Simulation summary

[r2SCAN+rVV10] orthorhombic Ga3AgAu4La2 [C222, no. 21], In_Au (site 2 of 3), 1 in 12: N(E) within ~0.4 eV of E_F = 0.514 states/eV per atom